First-principles data

Calculations on a Ge dangling-bond centre with two Ge and one Si neighbours near the interface of SiO₂ and relaxed Si₀.₂₅Ge₀.₇₅(001) (0.5 Å into the Si0.25Ge0.75 from interface 2, total charge 0, reaction: Ge• + H2O → Ge-OH + H) with r2SCAN+rVV10 (remark: one path at one site in one model; the released atom ends up bonded, not free; an end point may not be fully relaxed; more than one step, with one saddle converged; the path dips below its end; not checked against measurements) yield a reverse reaction barrier of 0.26 eV.

With HSE06 hybrid DFT, we obtain for an O vacancy near the Al₂O₃/4H-SiC(0001) interface (0.5 Å into the amorphous Al2O3 from interface 2, the C face, (000-1), of 4H-SiC against Al2O3, total charge +1, reaction: H in the O vacancy → the vacancy + H on a nearby anion) (remark: one path at one site in one model; the products have a lower arrangement; not checked against measurements) a reverse reaction barrier of 0.51 eV.

Calculations on the reaction NH2* → NH* + H* (decomposition of an adsorbed fragment; the group's H moves to a surface Si atom that is bonded to its site) at the two atoms of one dimer (Si-NH2 and bare Si) on otherwise H-covered 3C-SiC(001)-2×1 (1.52 nm² cell) with HSE06-D3(BJ)//r2SCAN+rVV10 (remark: r2SCAN+rVV10 missed its lab check on barriers; other bonds change too; the reference surface relaxed to a lower form) yield an activation energy of the reverse reaction of 0.63 eV.

Calculations on Si DB with Si_2O backbonding near the SiO₂/Si(001) interface (1.2 Å into the Si from interface 1, total charge 0, reaction: Si-H → bare Si + H on a nearby anion) with HSE06 hybrid DFT (remark: one path at one site in one model; the products have a lower arrangement; this method missed its lab check) yield a reverse reaction barrier of 0.40 eV and a total-energy change from initial to final state of 2.68 eV.

With HSE06-D3(BJ)//r2SCAN+rVV10, we obtain for the etch step *Ga + *OH + HI(g) → *Ga-I + H2O(g) (HI turning OH into H2O) on hydroxyl-covered β-phase Ga₂O₃(010), terminal OH 5.8 nm⁻², bridging OH 5.8 nm⁻² (1.37 nm² cell) (remark: not checked against measurements; a barrierless path may exist; a higher saddle may lie on the way; the saddle covers only a later part of the step; the saddle covers only part of the step) an energy barrier for the back reaction from the adsorbed product complex of 0.39 eV.

Calculations on the ligand transfer O* + BBr3 → O-BBr2* + Br*, which hands Br to a top Zr atom (originally bonded to 6 O) on bare monoclinic ZrO2(-111) (1.33 nm² cell) with r2SCAN+rVV10 (remark: not checked against measurements; a higher saddle may lie on the way; the ligand ends on another atom; the saddle covers only a later part of the step; the saddle covers only part of the step) yield an activation energy of the reverse reaction of 0.25 eV.

With rev-vdW-DF2//r2SCAN+rVV10, we obtain for the reaction O-SiH2(NHtBu)* + H2O → O-SiH2(OH)* + tBuNH2 (co-reactant's ligand exchange; following O-H* + SiH2(NHtBu)2 → O-SiH2(NHtBu)* + tBuNH2; the grafted Si is bonded to two O of the surface) on hydroxylated (-111) surface of monoclinic HfO₂, bearing 2.3 terminal and 2.3 bridging OH groups per square nanometre (1.31 nm² cell) (remark: r2SCAN+rVV10 missed its lab check on barriers; a higher saddle may lie on the way; other bonds change too; the barrier may be largely the molecule's release from another site) a reverse barrier height with respect to the products in their adsorbed state of 1.72 eV.

With RPBE//r2SCAN+rVV10, we obtain for the reaction O-H* + Zr(NMe2)4 → O-Zr(NMe2)3* + HNMe2 (first ligand exchange) on hydroxylated wz-ZnO(10-10) surface bearing 3.0 terminal and 3.0 bridging OH plus 3.0 H₂O per nm² (1.34 nm² cell) (remark: r2SCAN+rVV10 missed its lab check on barriers; a barrierless path may exist; a higher saddle may lie on the way; a lower path may exist; the saddle covers only a later part of the step; the saddle covers only part of the step) a reverse barrier height with respect to the products in their adsorbed state of 0.00 eV.